Compound & System & Theory & Remark & Back bonds broken per computational cell \\
\hline
NiSi(010) (Pnma, b < a and b < c) with 10.6 N atoms per nm² adsorbed on the clean surface & cell area 1.13 nm² & r2SCAN+rVV10 & a rebuilt layer, which a real surface needn't reach; the starting surface has a lower form & 45 \\